Computed values

Task: estimate the r2SCAN+rVV10 result for Si(nPr)(OMe)3 adsorbed on Si(100)-(2×1), with one Cl on each dimer atom (molecular adsorption, coverage 0.42 nm⁻²).
Answer: net charge of the adsorbed species by Bader partitioning 0.00 e and adsorption-induced vacuum level shift -0.20 eV